Calculated properties

ordered GeSb2Se0.5Te3.5 (space group Pm), neutral Te monovacancy (VTe) (site 6 of 7), 28-atom supercell, referenced to the pure elements
functional: rVV10
ΔE_f: 1.61 eV

Y2Ga3Al3 (space group Pmmm), neutral Al-on-Y antisite, 32-atom cell
functional: HSE06
density of electronic states g(E) within roughly 0.4 eV on either side of the Fermi level: 0.314 states/eV per atom

Mg5Pt3 (100) surface (space group I4/mcm), 10.2 Å thick
functional: PBEsol
work function φ: 3.84 eV

C2MoU (001) surface (space group Pnma), 5.5 Å thick
functional: PET-OMat-S (machine-learned potential)
specific surface energy: 2.73 J/m²

AlCo2MnSc2 (space group C2/m)
functional: AM05
remark: doubtful: it includes the strain energy of another functional's geometry
formation enthalpy: -0.35 eV/atom

CeRbS2 (space group R-3m)
functional: EV93
maximum spin magnetic moment on a single atom: 0.981 μ_B

La5Ru2Sn (space group Fmmm), neutral Ru-on-La antisite (site 3 of 3), 32-atom cell
functional: HSE06
density of electronic states g(E) within roughly 0.4 eV on either side of the Fermi level: 0.645 states/eV per atom

ordered Ge1.5Si1.5N4 (space group P3), neutral Ge monovacancy (VGe) (site 1 of 2), calculated in a cell of 28 atoms
functional: r2SCAN
mean outward displacement of first-shell atoms from the defect site: 0.110 angstrom
max. displacement of host atoms: 0.238 angstrom

AsTeY (001) surface (space group Pnma), 8.0 Å thick
functional: PBEsol
specific surface energy: 0.93 J/m²

Zr3Rh2PdAl3 (space group P-62m), (10-10) surface, 12.3 Å film
functional: TASK
calculated E_gap: 0.00 eV

FeGaV, film, in (110) orientation,, t ≈ 10 Å, outermost Ga atoms replaced with Zn
functional: PBEsol
density of electronic states g(E) within roughly 0.2 eV on either side of the Fermi level: 0.846 states/eV per atom
electron spin polarization in an energy window around E_F: 7.43 %

CuInMg2S4 (100) surface (space group I-42m), 14.0 Å thick
functional: PBEsol
specific surface energy: 1.14 J/m²

AlSr, film, in (10-10) orientation,, t ≈ 12 Å, outermost Al atoms replaced with Zn
functional: HSE06
work function φ: 2.66 eV

IrRu4 (space group R-3m)
functional: r2SCAN-L
density of electronic states g(E) within roughly 0.4 eV on either side of the Fermi level: 1.028 states/eV per atom

CoRuP2 (space group P21/m), (001) surface, 17.3 Å film
functional: optPBE-vdW
work function φ: 5.34 eV

Fe4Al3Si (space group P4/mmm)
functional: PBEsol
remark: without LO-TO splitting
top zone-centre optical mode: 375 cm⁻¹

SrBiCuS3 (space group Cmcm)
functional: r2SCAN
threshold energy for strong absorption (10 per micrometer): 2.337 eV
spectral reflectance at 589 nm: 31.35 %
real refractive index (589 nm): 3.533
optical constant k at λ = 589 nm: 0.188
real refractive index (193 nm): 1.469
optical constant k at λ = 193 nm: 2.054

GeTe4Zn2 (101) surface (space group I-42m), 10.6 Å thick
functional: WC
electron affinity: 4.02 eV

rock-salt GaTe (space group Fm-3m), (001) surface, 14.5 Å film
functional: r2SCAN
mean nearest-neighbour distance: 2.882 angstrom
film thickness measured between the outermost atomic centers: 12.43 angstrom
shortest interatomic distance: 2.794 angstrom

Ge2Si (001) surface (space group P21), H-capped slab of thickness 11.7 Å
functional: MACE-MPA-0 (machine-learned potential)
excess energy per unit surface area vs. the bulk and free H2 molecules: 0.217 J/m²

Pb3S2Te (space group C2/c), (010) surface, 13.0 Å film
functional: PBEsol
ionization potential: 4.71 eV

Y2CuO4 (space group I4/mmm)
functional: r2SCAN
density of electronic states g(E) within roughly 0.4 eV on either side of the Fermi level: 0.107 states/eV per atom

Sr2IrPdO6 (space group P-1), neutral Li interstitial, 30-atom cell
functional: vdW-DF-cx
density of electronic states g(E) within roughly 0.4 eV on either side of the Fermi level: 0.430 states/eV per atom
electron spin polarization in an energy window around E_F: -24.30 %
total spin magnetic moment of the cell: 7.235 μ_B
maximum spin magnetic moment on a single atom: 1.107 μ_B

MoV6 (11-20) surface (space group R-3), 11.1 Å thick
functional: r2SCAN
specific surface energy: 3.09 J/m²

IrCoCu2Al6 (space group P3m1), neutral Co vacancy, 40-atom cell, from the pure elements
functional: HSE06
remark: doubtful: it includes the strain energy of another functional's geometry
ΔE_f: 1.34 eV

Cr9MoW3 (space group R3m)
functional: r2SCAN
formation enthalpy: 0.29 eV/atom

AgCu2Y3 (space group P4/mmm)
functional: MACE-MPA-0 (machine-learned potential)
bulk modulus K: 68 GPa

BiSb3Se2Te4 (space group Pm)
functional: HSE06+D3
volume: 31.0 Å3/atom

AsLa6Sb2Te3 (space group P-1), substitutional K on the La site (KLa) (next to 2 As, 1 Sb and 3 Te), site fraction 1/18
functional: PBEsol
density of electronic states g(E) within roughly 0.4 eV on either side of the Fermi level: 0.399 states/eV per atom

ordered Mg0.25Hg0.75S (space group P-43m), substitutional Cu on the Mg site (CuMg), site fraction 1/4
functional: PBEsol
substitution energy E_sub: 2.70 eV

Au4Ca2MgSr (space group R-3m)
functional: PBEsol
bulk modulus K: 42 GPa

PPt3Y (space group I4mm), neutral Pt monovacancy (VPt) (12-fold site), calculated in a cell of 25 atoms
functional: PBEsol
density of electronic states g(E) within roughly 0.4 eV on either side of the Fermi level: 0.465 states/eV per atom